HSE06 ΔSCF on r²SCAN geometries run on amorphous gallium-zinc oxide (1:5 Ga:Zn), O atom (neighbours Zn at 1.88 Å (which has 4 O), Zn at 1.95 Å (4 O), Zn at 1.99 Å (4 O), Zn at 2.02 Å (4 O); 2.68 Å from the defect) at an O vacancy with one H 2.3 Å away (charge -1; as H on metal; the missing O was bonded to 2 Ga and 1 Zn; the metals nearest to the vacant site are Ga at 1.6 Å, Ga at 1.8 Å, Zn at 2.5 Å, Zn at 2.9 Å and Zn at 3.3 Å) (remark: not checked against measurements; a learned potential made the glass; metals trap two of the electrons, and in HSE06 such forms are almost never as stable as charge +1; without the cell's charged background, about 0.2 eV higher per unit of positive charge) finished: core-level O 1s binding-energy shift (relative to its element's mean in the defect-free film) = -0.75 eV